Simulation summary

a-SiO₂ surface at a coverage of 4.1 OH/nm², band of the wag of CH2 bonded to two C (mixed with the C-C stretch of CH bonded to two C and Ru; bend of CH bonded to two C and Ru; one mode per cell) at the reacting site before the step O-H* + O-Ru(EtCp)* → (O)2Ru* + EtCpH (earlier: Ru(EtCp)(dmpd) binds at O-H and loses dmpd as Hdmpd; dmpd = 2,4-dimethylpentadienyl), 1.5 nm² supercell by DFT (PBEsol) (remark: such values missed their lab check in r2SCAN+rVV10; one small patch, and a learned potential made the glass) => harmonic wavenumber 1293 cm⁻¹
NH/TiN(111) (1 ML, bulk-continuation N sites), Cl atom (in Cl3Zr; bonded to Zr; accepting an H bond from N; one of 3 alike) of the adsorbed product of the step N-H* + ZrCl4 → N-ZrCl3* + HCl, surface concentration Γ = 1.08 nm⁻² by r2SCAN+rVV10 (remark: an idealized termination; the product may have lower forms) => bonded Cl–Zr distance 2.43 Å, d(H···A) of the H-bond accepted from N 2.25 Å, z − z(top heavy atom of the adsorbate-free surface) 2.9 Å
o-HfO₂ (space group Pca2₁), C at the O position, O site, CN = 4 (Hf), d_avg = 2.18 Å, M = 1 μB (q = +5), 0 μB (q = +4) by DD-r2SCAN (remark: it has rearranged away from the named sites; one charge is never the lowest (negative U); an unsure charge correction; a lower structure may be missing; such barriers missed their lab check, and real ones can be far lower) => ΔEb for electron capture, q = +5 (classical, from potential energy curves along the configuration coordinate) 2.28 eV, Marcus-theory energy barrier to electron capture, initial charge +5 1.51 eV, classical h⁺ capture barrier (CCD curve crossing, q_initial = +4) 0.03 eV, hole capture barrier from Marcus theory (initial charge state +4) 0.02 eV
adsorbed CH₃CH(CH₃)OH → adsorbed CH₃C(CH₃)OH + adsorbed H on Rh(111) bearing 2.5 Me-amd ligands per nm², 1.57 nm² cell, Me-amd: N,N'-dimethylacetamidinate by r2SCAN+rVV10//rev-vdW-DF2 (remark: the same calculation in rev-vdW-DF2 missed its lab check on clean surfaces' barriers; any barrier to entering the layer is left out; the slab's lower magnetic state isn't used) => TS energy vs. gas-phase reactant 0.03 eV
β-Si₃N₄ (0001) facet functionalized with NH₂ at 6.0/nm² and NH at 6.0/nm², surface N atom (bonded to H and Si, and to Sb of the adsorbate; accepting an H bond from N, donating an H bond to N; level with the adsorbate-free surface's top heavy atom) beside the adsorbed product of the step N-H* + Sb(NMe2)3 → N-Sb(NMe2)2* + HNMe2, surface concentration Γ = 0.67 nm⁻² by PBEsol ΔSCF on r2SCAN+rVV10 geometries (remark: its lab check passed, but had no case like this; the product may have lower forms; less sure, as electrons probably drifted into a level that the hole pulls down) => EB(N 1s) (adsorbate-free surface E_vac = 0, calibrated to one experimental line) 401.16 eV, XPS chemical shift of N 1s from the substrate component 0.61 eV
vacuum-separated ZrO₂ (101) slab containing 8 cation planes and constructed from the non-centrosymmetric orthorhombic structure (space group Pca2_1), P ∥ c, F⁻(ads) on the P+ face and H⁺(ads) on the P− face, 1 of each per 37 Å² cell by r2SCAN+rVV10 (remark: not checked against measurements; the bare film is only metastable) => reaction energy relative to the bare film per pair of charges added to the surfaces, with uptake of HF (negative if favorable) -3.938 eV
V_O near the a-SiO₂/β-Ga₂O₃(-201) interface, 1.0 Å into β-Ga₂O₃ from interface 1, site bonded to 3 Ga by HSE06 hybrid DFT (remark: one site in one model) => integrated spin density in charge state +1 1 μB, minimum Ga–Ga distance across the vacancy (q = +1) 2.77 Å, max. Hirshfeld spin per atom (Ga, q = +1) 0.36 μB
Mo (space group Im-3m), (100) cleavage with Fe replacing Mo atoms at the fracture plane, 2.52 Fe atoms/nm² (1 per 4 primitive surface cells), charge-neutral supercell, cleaved between atomic layers 1.58 Å apart by r2SCAN meta-GGA (remark: not checked against measurements; r2SCAN probably overstates the clean faces' magnetism) => change in rigid work of separation per Fe atom relative to the pure crystal -1.04 eV, critical cleavage stress σc for rigid separation 41.3 GPa, change in peak cohesive stress (σ_max − σ_max,pure)/σ_max,pure -3.6 %